## amorphous ZrO2, rhodium incorporated on the zirconium site (Rh_Zr), avg. over sites
HSE06 hybrid DFT results
remark: this method failed its lab check; a learned potential made the glass
trap level Et − Ev (-2/-3): 4.08 eV
trap depth Ec − Et (-2/-3): 1.13 eV
trap level Et − Ev (+1/-1): 1.65 eV
trap depth Ec − Et (+1/-1): 3.55 eV